Formula, Space group, Functional, States at the Fermi level per eV per atom of its element (Ba 5d), States at the Fermi level per eV per atom of its element (Sr 4d), States at the Fermi level per eV per atom of its element (Ga 4s), States at the Fermi level per eV per atom of its element (Ga 4p)
Ba2Sr2Ga3, C2/m, DFT-r2SCAN, 0.58, 0.37, 0.032, 0.60